Relaxed structures from a DFT study of interstitial Mg at the perfect screw dislocation in BN (F-43m)

They can include metastable forms and reference structures, such as a clean host or a free molecule. Learned potentials proposed many of the starting structures, and made any amorphous part.

The defect in the dipole's cell (B288MgN288, charge +2), relaxed in r2SCAN:
577
Lattice="13.5706 -12.5353 1.2763 13.1723 12.5353 -1.2763 0 0 10.2107" pbc="T T T"
B 9.374 6.492 -0.499
N 9.373 8.053 -0.488
N 10.876 3.881 -0.361
B 18.252 6.567 -0.415
B 10.856 8.566 -0.376
N 15.311 3.929 -0.268
B 12.35 4.412 -0.318
B 16.77 4.476 -0.313
N 12.345 5.975 -0.349
N 16.777 6.031 -0.349
B 13.818 6.513 -0.32
N 13.815 8.077 -0.301
B 15.285 8.618 -0.288
N 10.849 10.14 -0.305
N 13.873 1.819 -0.152
B 15.318 2.367 -0.183
N 15.268 10.186 -0.215
B 12.313 10.672 -0.21
N 12.479 -0.295 0.035
N 16.878 -0.233 0.043
B 9.508 0.192 0.013
B 2.748 0.281 0.01
B 13.915 0.252 -0.011
B 16.932 -1.81 0.202
B 7.051 0.386 0.24
N 2.708 1.849 0.161
B 4.164 2.396 0.246
N 11.051 -2.403 0.259
N 8.154 -0.386 0.252
N 4.162 3.951 0.337
N 9.574 -4.482 0.468
B 19.954 -3.91 0.503
N 19.965 -2.316 0.459
B 8.086 -1.857 0.489
N 7.131 1.863 0.5
B 5.641 4.472 0.453
B 21.947 2.453 0.649
N 21.968 3.971 0.613
B 7.133 6.526 0.593
B 21.472 -1.893 0.737
B 6.57 -3.89 0.778
N 6.571 -2.332 0.821
B 8.649 2.327 0.787
N 8.639 3.89 0.755
N 10.119 5.968 0.824
N 18.998 6.045 0.824
N 5.083 -4.414 0.873
N 21.58 -0.282 0.878
N 20.45 1.909 0.861
B 10.126 4.404 0.854
B 18.978 4.504 0.865
B 11.601 6.489 0.898
B 16.032 6.546 0.945
N 11.598 8.052 0.913
N 13.1 3.899 0.994
N 17.516 3.961 0.96
B 14.563 4.441 0.994
N 14.562 6.003 0.96
N 16.031 8.107 0.96
B 13.072 8.588 0.976
N 13.059 10.159 1.047
B 3.557 -1.809 1.073
B 20.377 0.454 1.122
N 11.661 1.793 1.078
N 16.069 1.852 1.124
B 13.114 2.334 1.08
B 17.5 2.41 1.058
B 14.521 10.7 1.096
N 25.845 -0.283 1.205
N 3.501 -0.236 1.241
N 10.293 -0.323 1.347
N 14.675 -0.265 1.307
B 11.718 0.221 1.268
B 0.557 0.254 1.267
B 4.928 0.322 1.324
B 16.106 0.285 1.268
B 14.713 -1.832 1.438
N 19.1 -0.2 1.361
B 22.921 0.297 1.419
N 11.853 -10.718 1.491
B 13.34 -10.185 1.478
N 13.259 -2.375 1.475
B 10.302 -1.878 1.532
N 4.909 1.877 1.518
N 13.302 -8.625 1.56
B 14.781 -8.086 1.563
N 14.769 -6.526 1.59
B 11.805 -6.022 1.647
B 16.245 -5.991 1.612
N 11.8 -4.473 1.613
N 16.24 -4.427 1.589
B 13.272 -3.935 1.555
B 17.715 -3.9 1.63
N 17.705 -2.322 1.553
B 19.175 -1.808 1.605
B 10.31 -8.077 1.744
N 10.315 -6.546 1.733
N 8.838 -2.417 1.711
N 22.78 1.831 1.696
B 6.369 2.408 1.702
N 19.215 -6.509 1.751
B 8.827 -3.941 1.789
N 6.388 3.943 1.776
N 20.704 -4.443 1.855
B 7.884 4.432 1.943
B 21.228 4.494 1.949
N 7.883 5.991 1.934
B 7.311 -5.968 1.989
N 7.323 -4.429 1.978
B 22.198 -3.958 2.018
N 22.2 -2.393 2.064
N 19.735 3.974 2.097
B 9.373 6.491 2.051
B 18.251 6.569 2.142
N 9.372 8.05 2.059
B 4.335 -3.893 2.203
B 23.683 -1.89 2.248
B 5.791 -1.791 2.249
N 9.427 1.774 2.224
B 19.692 2.448 2.195
N 10.876 3.881 2.19
B 12.349 4.411 2.233
B 16.769 4.478 2.243
N 12.346 5.972 2.199
N 16.776 6.033 2.206
B 13.818 6.512 2.23
N 13.816 8.076 2.245
B 10.858 8.557 2.169
N 10.857 10.117 2.235
N 4.32 -2.325 2.277
N 18.259 1.889 2.34
B 10.893 2.311 2.276
N 15.31 3.93 2.287
B 15.286 8.618 2.262
N 15.272 10.185 2.334
B 12.322 10.662 2.336
N 13.871 1.819 2.402
B 15.317 2.368 2.373
N 1.308 -0.264 2.504
N 23.691 -0.311 2.478
N 5.701 -0.206 2.526
B 25.125 0.234 2.54
B 13.914 0.252 2.542
B 18.277 0.333 2.537
N 12.478 -0.294 2.588
N 16.87 -0.233 2.591
B 9.508 0.192 2.565
B 2.753 0.283 2.56
N 14.079 -10.71 2.701
B 15.54 -10.167 2.739
B 12.506 -1.857 2.728
N 2.713 1.851 2.713
N 15.52 -8.604 2.825
N 14.018 -4.451 2.842
B 15.488 -3.914 2.834
N 11.051 -2.401 2.813
N 15.472 -2.348 2.756
B 16.927 -1.81 2.754
N 8.155 -0.385 2.805
B 7.051 0.387 2.792
B 4.165 2.396 2.798
B 11.098 -10.175 2.873
N 11.073 -8.629 2.933
B 12.561 -8.099 2.878
B 16.991 -8.067 2.879
N 12.548 -6.546 2.897
N 16.987 -6.507 2.909
B 14.026 -6.01 2.869
B 11.054 -3.95 2.903
N 4.162 3.951 2.89
B 18.467 -5.986 2.982
N 9.573 -4.476 3.024
N 18.464 -4.421 2.961
N 19.945 -2.336 3.005
B 8.085 -1.855 3.043
B 5.64 4.471 3.006
B 9.566 -6.011 3.062
B 19.948 -3.912 3.056
N 7.13 1.863 3.052
B 22.004 2.372 3.104
N 21.996 3.92 3.121
B 7.13 6.524 3.145
N 8.065 -6.508 3.203
B 6.57 -3.887 3.335
B 21.448 -1.862 3.298
B 8.648 2.327 3.339
N 8.638 3.889 3.307
N 5.082 -4.412 3.428
N 6.571 -2.33 3.376
N 20.485 1.889 3.379
B 10.125 4.403 3.405
B 18.989 4.497 3.41
N 10.118 5.963 3.375
N 19 6.042 3.376
B 11.602 6.481 3.447
N 21.514 -0.367 3.474
N 13.098 3.9 3.547
N 17.519 3.961 3.512
B 14.561 4.443 3.547
N 14.56 6.004 3.513
B 16.03 6.547 3.498
N 11.604 8.03 3.456
N 16.029 8.108 3.514
B 13.075 8.577 3.523
B 3.56 -1.808 3.625
B 20.403 0.403 3.6
N 11.659 1.793 3.631
B 13.112 2.335 3.632
B 17.511 2.408 3.606
N 13.07 10.143 3.591
B 14.528 10.695 3.645
N 16.072 1.852 3.676
N 25.875 -0.296 3.754
N 3.507 -0.235 3.792
B 11.717 0.221 3.821
B 22.888 0.201 3.772
B 0.574 0.251 3.818
B 16.106 0.285 3.819
N 10.293 -0.322 3.9
N 14.673 -0.265 3.86
N 19.07 -0.202 3.878
B 4.93 0.322 3.876
N 11.872 -10.729 4.029
B 13.335 -10.187 4.026
N 13.258 -2.375 4.027
B 14.711 -1.832 3.99
N 13.305 -8.626 4.113
B 14.778 -8.087 4.116
N 14.768 -6.527 4.143
N 16.237 -4.429 4.142
B 13.271 -3.936 4.109
N 17.695 -2.327 4.104
B 10.301 -1.878 4.086
B 19.16 -1.804 4.141
N 4.909 1.877 4.072
B 11.803 -6.026 4.199
B 16.243 -5.992 4.165
N 11.799 -4.474 4.166
B 17.71 -3.903 4.182
N 22.803 1.777 4.159
B 10.321 -8.101 4.279
N 10.317 -6.554 4.283
N 19.213 -6.512 4.304
B 8.826 -3.941 4.344
N 8.838 -2.416 4.266
B 6.368 2.407 4.255
N 6.387 3.942 4.329
N 20.7 -4.45 4.406
B 7.317 -5.978 4.537
N 7.323 -4.431 4.533
B 7.883 4.431 4.496
B 21.244 4.454 4.479
N 7.881 5.987 4.487
B 22.197 -3.965 4.569
N 22.205 -2.424 4.617
N 19.747 3.957 4.64
B 9.371 6.487 4.604
N 9.372 8.035 4.612
B 19.727 2.425 4.72
N 10.875 3.881 4.743
B 18.252 6.567 4.69
B 10.865 8.532 4.709
B 4.333 -3.892 4.757
N 4.318 -2.324 4.831
B 23.689 -1.926 4.776
B 5.79 -1.791 4.803
N 9.427 1.774 4.777
B 10.892 2.312 4.829
N 15.309 3.931 4.838
B 12.348 4.413 4.787
B 16.77 4.478 4.791
N 12.344 5.973 4.755
N 16.775 6.033 4.757
B 13.816 6.512 4.785
N 13.813 8.075 4.801
B 15.283 8.617 4.817
N 10.877 10.051 4.757
N 23.689 -0.362 4.913
N 18.273 1.884 4.884
B 15.316 2.368 4.922
N 15.268 10.184 4.89
B 12.331 10.63 4.871
N 13.87 1.82 4.953
N 1.326 -0.267 5.052
N 12.477 -0.294 5.141
N 5.7 -0.206 5.08
N 16.872 -0.234 5.142
B 9.507 0.192 5.118
B 25.128 0.204 5.051
B 2.76 0.281 5.112
B 13.912 0.252 5.093
B 18.288 0.33 5.067
N 14.088 -10.713 5.251
B 15.541 -10.168 5.29
N 15.47 -2.349 5.309
B 12.505 -1.858 5.281
B 16.924 -1.81 5.304
B 7.051 0.387 5.346
N 2.711 1.85 5.268
B 11.103 -10.213 5.386
N 15.52 -8.604 5.378
B 12.557 -8.11 5.427
B 16.99 -8.067 5.432
N 12.546 -6.551 5.45
B 14.024 -6.013 5.421
N 14.017 -4.453 5.395
B 15.486 -3.915 5.387
N 11.051 -2.402 5.366
N 8.154 -0.385 5.359
B 4.164 2.396 5.353
N 4.161 3.951 5.443
N 11.075 -8.647 5.478
N 16.986 -6.509 5.462
B 18.465 -5.988 5.534
N 18.461 -4.424 5.513
B 11.053 -3.954 5.455
B 9.569 -6.024 5.608
N 9.573 -4.482 5.576
B 19.944 -3.914 5.604
N 19.943 -2.343 5.553
B 8.085 -1.856 5.597
N 7.13 1.863 5.606
B 22.023 2.321 5.625
B 5.639 4.47 5.559
N 8.074 -6.531 5.745
N 22.006 3.888 5.668
B 7.129 6.523 5.697
B 21.452 -1.887 5.844
B 6.571 -3.89 5.886
N 6.57 -2.331 5.929
N 20.504 1.865 5.931
B 8.648 2.327 5.892
N 8.638 3.889 5.861
B 18.989 4.493 5.947
N 10.118 5.963 5.932
N 19.001 6.037 5.922
N 5.082 -4.413 5.98
B 10.125 4.403 5.959
B 11.6 6.485 6.007
B 16.03 6.546 6.049
N 11.6 8.039 6.023
N 21.536 -0.408 6.05
B 20.438 0.379 6.138
B 17.509 2.407 6.142
N 13.098 3.9 6.1
N 17.519 3.958 6.058
B 14.561 4.443 6.098
N 14.56 6.004 6.067
N 16.028 8.107 6.067
B 13.07 8.579 6.084
B 3.557 -1.809 6.18
B 22.956 0.071 6.177
N 11.659 1.793 6.184
N 16.07 1.851 6.222
B 13.112 2.335 6.184
N 13.059 10.144 6.154
B 14.518 10.693 6.204
N 25.916 -0.322 6.268
N 3.503 -0.236 6.349
N 14.672 -0.265 6.411
N 19.083 -0.208 6.427
B 0.587 0.241 6.357
B 11.717 0.221 6.374
B 4.928 0.321 6.431
B 16.103 0.285 6.363
B 14.71 -1.833 6.542
N 10.292 -0.323 6.453
N 11.89 -10.749 6.559
B 13.338 -10.199 6.568
N 13.257 -2.377 6.58
B 10.301 -1.88 6.638
N 22.888 1.688 6.592
N 4.907 1.877 6.626
N 13.303 -8.632 6.665
B 14.775 -8.09 6.667
N 14.767 -6.529 6.696
B 11.801 -6.033 6.749
B 16.242 -5.993 6.717
N 11.798 -4.478 6.719
N 16.237 -4.429 6.695
B 13.27 -3.938 6.661
B 17.711 -3.902 6.733
N 17.696 -2.327 6.656
B 19.162 -1.802 6.683
B 10.321 -8.118 6.818
N 10.316 -6.564 6.833
N 8.837 -2.419 6.818
B 6.368 2.407 6.809
N 19.212 -6.513 6.857
B 8.827 -3.946 6.893
N 6.388 3.943 6.883
N 20.699 -4.453 6.96
B 7.884 4.432 7.049
B 21.227 4.455 7.015
N 7.883 5.989 7.041
B 7.319 -5.988 7.079
N 7.325 -4.438 7.08
B 22.195 -3.974 7.122
N 22.209 -2.442 7.173
B 19.697 2.436 7.24
N 19.739 3.958 7.182
B 9.374 6.488 7.16
B 18.253 6.564 7.239
N 9.375 8.04 7.172
B 4.333 -3.893 7.308
B 23.712 -1.982 7.29
N 23.812 -0.549 7.269
N 9.427 1.774 7.33
N 10.876 3.881 7.297
B 12.349 4.413 7.341
B 16.771 4.476 7.34
N 12.344 5.974 7.311
N 16.776 6.031 7.308
B 13.816 6.513 7.339
B 10.858 8.552 7.287
N 4.317 -2.326 7.384
B 5.79 -1.793 7.355
N 18.26 1.884 7.423
B 10.893 2.311 7.382
N 15.311 3.929 7.389
N 13.813 8.076 7.358
B 15.283 8.617 7.371
N 10.858 10.105 7.357
N 15.266 10.184 7.445
B 25.161 0.071 7.539
N 13.872 1.819 7.506
B 15.317 2.368 7.472
B 12.314 10.644 7.453
N 1.309 -0.27 7.613
N 5.699 -0.207 7.634
B 13.914 0.252 7.645
B 18.271 0.334 7.593
N 12.478 -0.295 7.694
N 16.869 -0.235 7.69
B 9.507 0.192 7.671
B 2.751 0.279 7.67
N 14.073 -10.72 7.809
B 15.535 -10.17 7.846
B 12.505 -1.859 7.833
N 2.708 1.849 7.822
B 11.116 -10.231 7.884
N 15.516 -8.607 7.932
N 14.017 -4.454 7.948
B 15.487 -3.916 7.939
N 11.051 -2.404 7.918
N 15.471 -2.349 7.862
B 16.925 -1.811 7.853
N 8.154 -0.387 7.911
B 7.051 0.386 7.899
B 4.163 2.396 7.905
N 11.068 -8.659 8.027
B 12.553 -8.116 7.976
B 16.989 -8.068 7.985
N 12.544 -6.556 8.002
N 16.986 -6.508 8.015
B 14.023 -6.015 7.973
B 11.053 -3.956 8.006
N 4.161 3.951 7.996
B 18.467 -5.986 8.087
N 9.573 -4.487 8.127
N 18.466 -4.419 8.066
N 19.956 -2.326 8.108
B 8.086 -1.857 8.147
B 5.641 4.472 8.111
B 9.569 -6.029 8.153
B 19.951 -3.909 8.156
Mg 23.211 0.789 8.23
N 7.13 1.863 8.158
N 21.968 3.929 8.242
N 8.072 -6.537 8.291
B 7.132 6.526 8.25
B 6.571 -3.892 8.435
B 21.473 -1.866 8.387
B 8.649 2.327 8.445
N 8.639 3.89 8.414
N 5.083 -4.416 8.531
N 6.571 -2.333 8.48
N 20.405 1.906 8.508
B 21.767 2.507 8.491
B 10.126 4.404 8.513
B 18.983 4.496 8.505
N 10.119 5.966 8.486
N 19.001 6.036 8.475
N 21.512 -0.333 8.639
N 17.52 3.957 8.611
N 14.561 6.003 8.62
B 11.601 6.487 8.562
B 16.032 6.545 8.602
N 11.599 8.047 8.581
N 16.03 8.107 8.619
B 13.071 8.584 8.64
B 3.555 -1.81 8.733
B 20.342 0.409 8.662
N 11.66 1.793 8.737
B 13.114 2.335 8.737
B 17.505 2.409 8.696
N 13.099 3.9 8.653
B 14.563 4.442 8.651
N 13.058 10.151 8.714
N 16.073 1.851 8.776
B 14.517 10.696 8.758
N 25.849 -0.317 8.857
N 3.5 -0.237 8.902
B 0.555 0.241 8.926
B 11.718 0.221 8.926
B 16.107 0.286 8.917
N 10.293 -0.324 9.005
N 14.676 -0.265 8.966
N 19.058 -0.2 8.983
B 4.927 0.321 8.984
N 11.821 -10.759 9.135
B 13.322 -10.207 9.135
N 13.259 -2.377 9.133
B 14.713 -1.833 9.096
N 13.292 -8.638 9.22
B 14.776 -8.093 9.22
N 14.766 -6.531 9.248
N 16.239 -4.428 9.248
B 13.271 -3.938 9.213
N 17.701 -2.326 9.211
B 10.301 -1.88 9.19
B 19.162 -1.801 9.238
N 4.908 1.877 9.178
B 11.802 -6.032 9.299
B 16.244 -5.993 9.27
N 11.798 -4.479 9.271
B 17.714 -3.901 9.286
B 10.322 -8.116 9.366
N 10.312 -6.568 9.385
N 19.215 -6.509 9.41
B 8.827 -3.946 9.444
N 8.838 -2.42 9.369
B 6.369 2.407 9.361
N 6.389 3.944 9.435
N 20.706 -4.442 9.514
B 7.315 -5.982 9.631
N 7.325 -4.438 9.63
N 22.561 1.905 9.556
B 7.885 4.433 9.602
B 21.202 4.51 9.632
N 7.884 5.993 9.593
B 22.203 -3.967 9.674
N 22.212 -2.409 9.727
B 22.241 0.145 9.827
N 19.728 3.973 9.757
B 4.334 -3.894 9.86
N 4.318 -2.326 9.936
B 23.683 -1.898 9.892
B 5.79 -1.793 9.906
N 9.428 1.774 9.883
B 10.894 2.311 9.935
B 19.659 2.45 9.857
N 18.251 1.889 9.997
N 23.649 -0.291 10.122
N 1.301 -0.267 10.166
N 5.7 -0.207 10.185
B 25.09 0.241 10.182
B 18.274 0.344 10.165
N 14.067 -10.719 10.363
B 15.535 -10.171 10.397
N 15.475 -2.347 10.415
B 12.506 -1.858 10.386
N 15.517 -8.606 10.484
B 12.569 -8.097 10.533
B 16.991 -8.067 10.537
B 14.027 -6.011 10.525
N 14.019 -4.452 10.5
B 15.489 -3.914 10.492
B 11.131 -10.117 10.58
N 11.058 -8.625 10.597
N 12.546 -6.549 10.555
N 16.988 -6.507 10.567
B 18.469 -5.985 10.64
N 18.469 -4.416 10.62
B 11.054 -3.953 10.559
B 9.568 -6.018 10.712
N 8.064 -6.511 10.855
